First-principles data

compound, case, method, remark, result
hydroxylated (101) face of α-cristobalite SiO₂ with 4.9 OH nm⁻² present as single silanols, "band of the umbrella of CH3 bonded to N (2 modes per cell) at the reacting site after the step O-HfCl3* + Me2NNH2 → O-HfCl2(NHNMe2)* + HCl (earlier: HfCl4 binds at O-H and loses Cl as HCl), lateral cell size 1.6 nm²", DFT (PBEsol), not checked against measurements; the product may have lower forms, "infrared intensity (per cell, field normal to the surface) 2.9 km/mol"
H-passivated Si(100)-2×1 surface made up of H–Si–Si–H dimers, "band of the B-H stretch of BH bonded to B and Si (one mode per cell) at the reacting site after the step Si-H* + B2H6 → Si-B2H5* + H2, lateral cell size 1.2 nm²", DFT (PBEsol), "not checked against measurements; the product may have lower forms; rough, from few k-points", "infrared intensity (per cell, summed over both in-plane directions) 14 km/mol"
surface-hydroxylated α-Al₂O₃(0001) with bridge-bonded OH at an areal density of 15.3 nm⁻², "band of the bend of OH bonded to two Al and Ti (the 2nd highest in wavenumber of 4 such; one mode per cell) at the reacting site after the step O-SiMe3* + TiCl4 → O-TiCl3* + SiMe3Cl (earlier: SiMe3(NMe2) binds at O-H and loses NMe2 as HNMe2), lateral cell size 1.4 nm²", DFT (PBEsol), "not checked against measurements; the product may have lower forms; rough, from few k-points", "infrared intensity (per cell, summed over both in-plane directions) 140 km/mol"
β-Si₃N₄(0001) covered with NH₂ (6.0 nm⁻²) and NH (6.0 nm⁻²), "band of the antisymmetric N-H stretch of hydrogen-bonded NH2 bonded to Si (one mode per cell) at the reacting site after the step N-H* + Si(nPr)(OMe)3 → N-Si(nPr)(OMe)2* + MeOH, lateral cell size 1.5 nm²", r²SCAN+rVV10, not checked against measurements; the product may have lower forms, "infrared intensity (per cell, field normal to the surface) 12 km/mol"